Simulation summary

Al2CoSr2O6 (C2/m, no. 12) was studied in DFT (r2SCAN), where its electron band mass equals 0.39 mₑ.

Within hybrid DFT (HSE06), Hg2PbS3 (P3m1, no. 156) (at the lattice parameters of PbCd2S3) is found to have an electron band mass of 0.21 mₑ.